At the PBE+D3(BJ) level, W3MoSe4TeS3 [Pm, No. 6] shows a V/N of 19.4 Å3/atom.
At the r²SCAN+D3(BJ) level, the (100) face of ordered Ga0.5Al0.5 [Aem2, No. 39] (thickness t = 4.6 Å) shows an electronic density of states near the Fermi level (within about 0.2 eV) of 0.460 states/eV per atom.